Simulation summary

Compound, Space group, Method, Nearest-neighbour bond length d(B–O) [Å], Nearest-neighbour bond length d(Ga–O) [Å], Nearest-neighbour bond length d(Sc–O) [Å]
B2GaO6Sc, "R-3, #148", r²SCAN, 1.38, 1.99, 2.13